Relaxed structures from a DFT study of Cr on Ge's site at the Lomer edge dislocation in Ge (Fd-3m)

They can include metastable forms and reference structures, such as a clean host or a free molecule. Learned potentials proposed many of the starting structures, and made any amorphous part.

The defect in the dipole's cell (CrGe559, charge +1, net moment 2.9 μB), relaxed in r2SCAN:
560
Lattice="19.962 -20.1924 -2.0262 19.9653 20.1924 1.9898 0 0 16.0607" pbc="T T T"
Ge 19.961 -18.028 -0.018
Ge 22.1 -16.591 -0.021
Ge 18.071 -16.526 -0.018
Ge 20.487 -12.265 -0.02
Ge 24.496 -12.272 -0.024
Ge 16.595 -12.187 -0.016
Ge 12.665 -12.083 -0.013
Ge 10.652 -10.762 -0.009
Ge 14.664 -10.752 -0.015
Ge 18.567 -10.774 -0.018
Ge 22.498 -10.817 -0.024
Ge 26.566 -10.849 -0.026
Ge 8.64 -6.769 -0.007
Ge 12.637 -6.767 -0.012
Ge 16.516 -6.599 -0.016
Ge 20.395 -6.481 -0.023
Ge 24.426 -6.45 -0.026
Ge 28.555 -6.312 -0.029
Ge 32.656 -6.313 -0.031
Ge 10.638 -5.472 -0.008
Ge 6.774 -5.264 -0.006
Ge 14.504 -5.259 -0.012
Ge 18.355 -5.048 -0.02
Ge 22.338 -5.026 -0.023
Ge 26.399 -4.957 -0.027
Ge 34.81 -4.961 -0.031
Ge 30.603 -4.781 -0.029
Ge 9.387 -1.308 -0.008
Ge 11.881 -1.308 -0.008
Ge 5.619 -0.82 -0.001
Ge 15.647 -0.817 -0.016
Ge 1.58 -0.743 0.002
Ge 19.686 -0.741 -0.019
Ge 23.731 -0.689 -0.023
Ge 37.455 -0.68 -0.026
Ge 27.824 -0.564 -0.035
Ge 33.331 -0.547 -0.04
Ge 19.648 -19.444 1.989
Ge 22.324 -15.159 1.985
Ge 18.344 -15.125 1.996
Ge 20.39 -13.695 1.984
Ge 24.416 -13.739 1.982
Ge 16.553 -13.529 2.013
Ge 10.643 -9.422 1.995
Ge 14.663 -9.415 1.993
Ge 18.564 -9.383 1.992
Ge 22.498 -9.365 1.984
Ge 26.568 -9.345 1.981
Ge 30.606 -9.339 1.979
Ge 8.629 -8.102 2
Ge 12.657 -8.097 1.996
Ge 16.589 -7.969 1.992
Ge 20.493 -7.907 1.987
Ge 24.501 -7.917 1.982
Ge 28.58 -7.83 1.98
Ge 10.635 -4.171 1.998
Ge 6.859 -3.902 2.001
Ge 14.411 -3.898 1.995
Ge 18.166 -3.631 1.986
Ge 22.155 -3.593 1.983
Ge 26.27 -3.494 1.981
Ge 34.934 -3.497 1.976
Ge 30.602 -3.246 1.979
Ge 8.862 -2.598 1.999
Ge 12.407 -2.596 1.999
Ge 5.179 -2.219 2.005
Ge 16.092 -2.213 1.992
Ge 20.05 -2.149 1.988
Ge 24.074 -2.107 1.985
Ge 37.126 -2.113 1.971
Ge 28.239 -1.969 1.981
Ge 32.96 -1.975 1.974
Ge 8.255 1.972 2.002
Ge 13.013 1.972 1.995
Ge 4.065 2.114 2.006
Ge 17.197 2.114 1.99
Ge 21.242 2.159 1.986
Ge 25.239 2.226 1.983
Cr 32.912 2.193 1.995
Ge 35.884 2.271 1.97
Ge 28.983 2.631 1.979
Ge 10.634 3.239 1.998
Ge 6.277 3.494 2.002
Ge 14.99 3.493 1.995
Ge 19.123 3.597 1.992
Ge 23.141 3.634 1.989
Ge 26.944 3.905 1.982
Ge 31.064 3.864 1.984
Ge 34.289 4.148 1.969
Ge 8.617 7.824 1.999
Ge 12.67 7.823 1.996
Ge 16.756 7.916 1.994
Ge 20.771 7.915 1.99
Ge 24.674 7.978 1.985
Ge 28.621 8.077 1.981
Ge 10.643 9.331 1.997
Ge 14.684 9.339 1.995
Ge 18.757 9.365 1.993
Ge 22.699 9.396 1.988
Ge 26.614 9.405 1.985
Ge 24.734 13.576 1.986
Ge 16.824 13.737 1.994
Ge 20.854 13.701 1.991
Ge 22.895 15.129 1.989
Ge 18.911 15.159 1.992
Ge 30.697 5.358 3.895
Ge 20.034 -18.038 3.996
Ge 22.14 -16.592 3.993
Ge 18.159 -16.55 3.998
Ge 20.486 -12.268 3.995
Ge 24.496 -12.272 3.99
Ge 16.601 -12.175 4.021
Ge 12.651 -12.063 4.013
Ge 26.565 -10.85 3.988
Ge 14.664 -10.751 4.004
Ge 18.574 -10.768 4.006
Ge 22.497 -10.819 3.991
Ge 10.641 -10.749 4.01
Ge 8.639 -6.771 4.007
Ge 12.636 -6.766 4.003
Ge 16.516 -6.599 3.999
Ge 20.395 -6.481 3.994
Ge 24.426 -6.45 3.99
Ge 28.554 -6.312 3.988
Ge 32.656 -6.314 3.986
Ge 10.637 -5.472 4.006
Ge 6.774 -5.265 4.008
Ge 14.503 -5.259 4.003
Ge 18.355 -5.047 3.996
Ge 22.338 -5.026 3.992
Ge 26.399 -4.957 3.989
Ge 34.81 -4.961 3.982
Ge 30.603 -4.782 3.985
Ge 9.386 -1.309 4.006
Ge 11.88 -1.307 4.006
Ge 5.618 -0.82 4.011
Ge 15.646 -0.817 3.998
Ge 1.579 -0.745 4.011
Ge 19.685 -0.741 3.994
Ge 23.728 -0.688 3.989
Ge 37.451 -0.679 3.967
Ge 27.818 -0.567 3.997
Ge 33.328 -0.546 3.988
Ge 7.849 0.556 4.01
Ge 13.417 0.557 4.002
Ge 3.738 0.694 4.013
Ge 17.528 0.696 3.999
Ge 21.576 0.749 3.996
Ge 25.612 0.82 3.994
Ge 35.555 0.831 3.982
Ge 29.324 1.311 4.002
Ge 31.78 1.332 4.002
Ge 10.64 4.774 4.005
Ge 6.426 4.956 4.008
Ge 14.857 4.955 4.002
Ge 18.928 5.031 3.997
Ge 22.919 5.053 3.991
Ge 26.772 5.262 3.983
Ge 34.499 5.354 4.036
Ge 8.587 6.305 4.006
Ge 12.695 6.304 4.003
Ge 16.832 6.449 4.001
Ge 20.874 6.486 3.997
Ge 24.758 6.606 3.991
Ge 28.696 6.697 3.953
Ge 32.595 6.8 4.002
Ge 14.683 10.844 4.003
Ge 18.755 10.819 4
Ge 22.694 10.792 3.994
Ge 26.6 10.752 3.988
Ge 24.672 12.201 3.993
Ge 16.751 12.269 4.001
Ge 20.763 12.271 3.997
Ge 12.668 12.361 4.004
Ge 23.074 16.549 3.996
Ge 19.087 16.595 3.999
Ge 21.193 18.034 3.996
Ge 19.675 -19.446 6.004
Ge 22.328 -15.158 6.001
Ge 18.352 -15.13 6.005
Ge 20.39 -13.696 6.002
Ge 24.418 -13.739 5.998
Ge 16.52 -13.573 6.008
Ge 10.636 -9.416 6.016
Ge 14.66 -9.412 6.01
Ge 18.566 -9.379 6.012
Ge 22.498 -9.365 5.999
Ge 26.567 -9.346 5.997
Ge 30.606 -9.34 5.994
Ge 8.624 -8.098 6.017
Ge 12.654 -8.095 6.012
Ge 16.589 -7.968 6.008
Ge 20.495 -7.904 6.005
Ge 24.5 -7.918 5.997
Ge 28.58 -7.831 5.995
Ge 10.635 -4.171 6.013
Ge 6.858 -3.902 6.014
Ge 14.411 -3.897 6.009
Ge 18.167 -3.63 6.001
Ge 22.157 -3.591 5.998
Ge 26.267 -3.498 5.999
Ge 34.941 -3.498 5.99
Ge 30.599 -3.25 5.997
Ge 8.861 -2.597 6.014
Ge 12.407 -2.596 6.013
Ge 5.179 -2.218 6.019
Ge 16.092 -2.212 6.007
Ge 20.051 -2.147 6.003
Ge 24.076 -2.105 5.999
Ge 37.127 -2.102 5.981
Ge 28.239 -1.978 6.002
Ge 32.959 -1.982 6.002
Ge 8.265 1.97 6.016
Ge 13.01 1.972 6.01
Ge 4.093 2.111 6.02
Ge 17.184 2.113 6.006
Ge 21.211 2.157 6.002
Ge 25.168 2.219 5.999
Ge 36.047 2.226 5.988
Ge 28.846 2.618 6.003
Ge 32.383 2.583 6.009
Ge 10.636 3.239 6.012
Ge 6.292 3.495 6.016
Ge 14.984 3.494 6.01
Ge 19.104 3.599 6.007
Ge 23.095 3.639 6.004
Ge 26.842 3.912 6
Ge 34.373 3.913 5.989
Ge 30.632 4.183 5.983
Ge 8.616 7.824 6.014
Ge 12.67 7.823 6.011
Ge 16.756 7.916 6.008
Ge 20.772 7.915 6.003
Ge 24.675 7.976 5.996
Ge 28.637 8.056 5.963
Ge 10.643 9.331 6.012
Ge 14.684 9.339 6.009
Ge 18.758 9.365 6.007
Ge 22.701 9.396 6.001
Ge 26.626 9.39 5.983
Ge 24.734 13.576 5.999
Ge 16.824 13.737 6.009
Ge 20.854 13.7 6.005
Ge 22.894 15.129 6.003
Ge 18.911 15.159 6.005
Ge 20.042 -18.037 8.012
Ge 22.146 -16.592 8.009
Ge 18.167 -16.548 8.011
Ge 20.486 -12.268 8.01
Ge 24.496 -12.273 8.006
Ge 16.588 -12.201 8.014
Ge 12.658 -12.077 8.017
Ge 26.565 -10.851 8.004
Ge 10.645 -10.757 8.021
Ge 14.663 -10.755 8.016
Ge 18.562 -10.784 8.012
Ge 22.496 -10.819 8.006
Ge 8.634 -6.767 8.023
Ge 12.634 -6.764 8.018
Ge 16.515 -6.596 8.014
Ge 20.398 -6.475 8.007
Ge 24.425 -6.452 8.006
Ge 28.555 -6.313 8.004
Ge 32.657 -6.316 8.001
Ge 10.635 -5.472 8.021
Ge 6.771 -5.262 8.024
Ge 14.502 -5.257 8.018
Ge 18.356 -5.045 8.011
Ge 22.341 -5.022 8.007
Ge 26.398 -4.959 8.006
Ge 34.812 -4.964 7.998
Ge 30.606 -4.784 8.003
Ge 9.388 -1.31 8.022
Ge 11.881 -1.309 8.021
Ge 5.627 -0.823 8.027
Ge 15.645 -0.817 8.013
Ge 1.597 -0.749 8.028
Ge 19.684 -0.741 8.01
Ge 23.73 -0.689 8.007
Ge 37.484 -0.692 7.993
Ge 27.835 -0.553 8.003
Ge 33.386 -0.559 8.002
Ge 7.855 0.555 8.025
Ge 13.417 0.557 8.017
Ge 3.751 0.693 8.028
Ge 17.527 0.696 8.014
Ge 21.574 0.75 8.011
Ge 25.61 0.825 8.008
Ge 35.61 0.826 7.997
Ge 29.368 1.316 8.003
Ge 31.858 1.307 8.02
Ge 10.64 4.774 8.02
Ge 6.429 4.956 8.024
Ge 14.853 4.956 8.017
Ge 18.92 5.033 8.013
Ge 22.903 5.056 8.01
Ge 26.75 5.271 8.005
Ge 34.472 5.278 7.997
Ge 30.622 5.473 8
Ge 8.587 6.305 8.021
Ge 12.693 6.304 8.019
Ge 16.827 6.45 8.017
Ge 20.863 6.49 8.013
Ge 24.74 6.612 8.009
Ge 28.625 6.769 8.001
Ge 32.609 6.785 8.001
Ge 26.605 10.743 7.993
Ge 14.684 10.843 8.017
Ge 18.756 10.818 8.014
Ge 22.694 10.791 8.008
Ge 24.676 12.195 8.001
Ge 16.752 12.268 8.015
Ge 20.763 12.271 8.011
Ge 12.669 12.359 8.019
Ge 23.075 16.547 8.011
Ge 19.085 16.6 8.009
Ge 21.195 18.036 8.01
Ge 19.676 -19.447 10.019
Ge 22.328 -15.158 10.017
Ge 18.352 -15.13 10.019
Ge 20.39 -13.696 10.017
Ge 24.418 -13.739 10.014
Ge 16.521 -13.573 10.02
Ge 10.635 -9.415 10.023
Ge 14.66 -9.412 10.02
Ge 18.566 -9.378 10.011
Ge 22.497 -9.367 10.014
Ge 26.567 -9.347 10.012
Ge 30.606 -9.341 10.009
Ge 8.624 -8.097 10.03
Ge 12.654 -8.095 10.025
Ge 16.589 -7.967 10.02
Ge 20.495 -7.904 10.013
Ge 24.499 -7.92 10.013
Ge 28.58 -7.833 10.01
Ge 10.636 -4.172 10.029
Ge 6.861 -3.903 10.033
Ge 14.412 -3.898 10.025
Ge 18.167 -3.63 10.017
Ge 22.156 -3.591 10.014
Ge 26.271 -3.493 10.011
Ge 34.948 -3.502 10.006
Ge 30.607 -3.246 10.009
Ge 8.863 -2.598 10.03
Ge 12.408 -2.597 10.029
Ge 5.183 -2.219 10.036
Ge 16.092 -2.212 10.022
Ge 20.05 -2.148 10.019
Ge 24.075 -2.106 10.016
Ge 37.14 -2.111 10.002
Ge 28.243 -1.968 10.012
Ge 32.975 -1.982 10.006
Ge 8.267 1.97 10.032
Ge 13.01 1.972 10.025
Ge 4.098 2.111 10.036
Ge 17.183 2.113 10.021
Ge 21.209 2.157 10.017
Ge 25.165 2.222 10.014
Ge 36.058 2.225 10.003
Ge 28.845 2.604 10.01
Ge 32.393 2.603 10.013
Ge 10.637 3.239 10.028
Ge 6.295 3.495 10.032
Ge 14.983 3.494 10.026
Ge 19.102 3.6 10.022
Ge 23.091 3.641 10.02
Ge 26.844 3.909 10.013
Ge 34.388 3.917 10.006
Ge 30.622 4.175 10.011
Ge 8.616 7.824 10.029
Ge 12.669 7.823 10.027
Ge 16.753 7.917 10.024
Ge 20.766 7.917 10.02
Ge 24.666 7.983 10.016
Ge 28.603 8.101 10.012
Ge 10.642 9.33 10.028
Ge 14.682 9.339 10.025
Ge 18.754 9.367 10.023
Ge 22.693 9.4 10.019
Ge 26.598 9.421 10.016
Ge 24.74 13.565 10.015
Ge 16.827 13.735 10.023
Ge 20.854 13.701 10.019
Ge 22.9 15.122 10.017
Ge 18.911 15.162 10.017
Ge 20.036 -18.038 12.028
Ge 18.16 -16.551 12.024
Ge 22.141 -16.592 12.025
Ge 20.485 -12.269 12.025
Ge 24.495 -12.273 12.022
Ge 16.601 -12.174 12.007
Ge 12.649 -12.062 12.02
Ge 26.565 -10.851 12.02
Ge 14.663 -10.751 12.028
Ge 18.574 -10.767 12.018
Ge 22.496 -10.82 12.023
Ge 10.64 -10.748 12.031
Ge 8.639 -6.77 12.04
Ge 12.636 -6.766 12.033
Ge 16.516 -6.598 12.029
Ge 20.395 -6.48 12.022
Ge 24.426 -6.451 12.018
Ge 28.555 -6.313 12.017
Ge 32.657 -6.316 12.015
Ge 10.637 -5.472 12.037
Ge 6.774 -5.264 12.041
Ge 14.503 -5.258 12.033
Ge 18.356 -5.047 12.026
Ge 22.338 -5.026 12.022
Ge 26.399 -4.958 12.017
Ge 34.812 -4.963 12.014
Ge 30.605 -4.785 12.014
Ge 9.389 -1.31 12.038
Ge 11.882 -1.309 12.037
Ge 1.597 -0.751 12.044
Ge 5.626 -0.822 12.043
Ge 15.645 -0.817 12.029
Ge 19.684 -0.741 12.026
Ge 23.731 -0.688 12.022
Ge 37.484 -0.692 12.01
Ge 27.836 -0.553 12.019
Ge 33.386 -0.56 12.01
Ge 7.855 0.556 12.04
Ge 13.417 0.557 12.033
Ge 3.751 0.694 12.044
Ge 17.527 0.696 12.029
Ge 21.574 0.75 12.026
Ge 25.611 0.825 12.022
Ge 35.61 0.826 12.01
Ge 29.368 1.316 12.017
Ge 31.858 1.306 12.005
Ge 10.64 4.774 12.036
Ge 6.429 4.956 12.04
Ge 14.854 4.955 12.033
Ge 18.921 5.033 12.029
Ge 22.903 5.057 12.026
Ge 26.751 5.27 12.02
Ge 34.473 5.278 12.013
Ge 30.621 5.474 12.02
Ge 8.588 6.305 12.037
Ge 12.693 6.304 12.035
Ge 16.827 6.45 12.032
Ge 20.863 6.49 12.029
Ge 24.74 6.611 12.024
Ge 28.626 6.77 12.024
Ge 32.609 6.785 12.014
Ge 26.604 10.744 12.037
Ge 14.684 10.843 12.033
Ge 18.755 10.819 12.032
Ge 22.692 10.794 12.027
Ge 24.675 12.197 12.031
Ge 16.751 12.268 12.032
Ge 20.761 12.275 12.029
Ge 12.669 12.358 12.034
Ge 23.08 16.544 12.025
Ge 19.094 16.592 12.029
Ge 21.201 18.032 12.025
Ge 19.65 -19.444 14.035
Ge 22.323 -15.159 14.034
Ge 18.342 -15.127 14.028
Ge 20.388 -13.696 14.036
Ge 24.416 -13.739 14.03
Ge 16.555 -13.527 14.015
Ge 10.642 -9.422 14.045
Ge 14.662 -9.414 14.037
Ge 18.564 -9.383 14.033
Ge 22.498 -9.365 14.028
Ge 26.567 -9.346 14.026
Ge 30.606 -9.34 14.024
Ge 8.629 -8.101 14.049
Ge 12.656 -8.096 14.041
Ge 16.589 -7.969 14.036
Ge 20.493 -7.907 14.031
Ge 24.5 -7.917 14.027
Ge 28.58 -7.831 14.025
Ge 10.636 -4.171 14.045
Ge 6.86 -3.902 14.048
Ge 14.412 -3.898 14.041
Ge 18.167 -3.631 14.033
Ge 22.156 -3.592 14.029
Ge 26.268 -3.497 14.023
Ge 34.942 -3.499 14.023
Ge 30.6 -3.25 14.02
Ge 8.862 -2.597 14.046
Ge 12.408 -2.596 14.045
Ge 16.092 -2.213 14.037
Ge 20.05 -2.148 14.034
Ge 24.075 -2.106 14.03
Ge 37.128 -2.102 14.022
Ge 28.239 -1.977 14.022
Ge 32.96 -1.983 14.01
Ge 8.265 1.971 14.048
Ge 13.01 1.972 14.041
Ge 17.185 2.113 14.037
Ge 21.212 2.156 14.032
Ge 25.169 2.219 14.029
Ge 36.047 2.226 14.019
Ge 28.849 2.616 14.019
Ge 32.384 2.584 14.015
Ge 10.636 3.239 14.044
Ge 6.293 3.495 14.047
Ge 14.984 3.494 14.041
Ge 19.105 3.599 14.038
Ge 23.096 3.639 14.035
Ge 26.844 3.911 14.028
Ge 34.375 3.914 14.02
Ge 30.632 4.183 14.038
Ge 8.616 7.824 14.045
Ge 12.67 7.823 14.042
Ge 16.756 7.916 14.04
Ge 20.772 7.915 14.037
Ge 24.674 7.978 14.034
Ge 10.643 9.33 14.044
Ge 14.684 9.339 14.041
Ge 18.758 9.365 14.04
Ge 22.7 9.397 14.034
Ge 26.625 9.391 14.049
Ge 24.734 13.577 14.034
Ge 16.826 13.736 14.041
Ge 20.853 13.702 14.038
Ge 22.894 15.13 14.036
Ge 18.911 15.162 14.039
Ge 5.18 -2.218 14.051
Ge 4.094 2.111 14.052
Ge 28.636 8.056 14.061
Ge 13.418 0.557 16.048
Ge 17.529 0.695 16.044
Ge 21.578 0.749 16.04
Ge 25.616 0.819 16.036
Ge 35.56 0.828 16.022
Ge 29.337 1.31 16.02
Ge 31.797 1.341 16.031
Ge 14.857 4.955 16.049
Ge 18.928 5.032 16.045
Ge 22.918 5.053 16.044
Ge 26.771 5.263 16.04
Ge 34.498 5.361 15.969
Ge 12.695 6.304 16.05
Ge 16.832 6.449 16.048
Ge 20.874 6.486 16.046
Ge 24.757 6.606 16.041
Ge 32.592 6.802 16.012
Ge 14.684 10.844 16.049
Ge 18.755 10.819 16.047
Ge 22.694 10.792 16.041
Ge 26.6 10.753 16.041
Ge 24.672 12.201 16.04
Ge 16.751 12.268 16.048
Ge 20.763 12.272 16.044
Ge 12.669 12.36 16.049
Ge 19.086 16.599 16.049
Ge 23.074 16.551 16.045
Ge 21.194 18.038 16.044
Ge 7.85 0.556 16.056
Ge 3.739 0.694 16.059
Ge 10.64 4.774 16.052
Ge 6.426 4.956 16.056
Ge 30.697 5.354 16.127
Ge 8.586 6.305 16.053
Ge 28.697 6.696 16.072
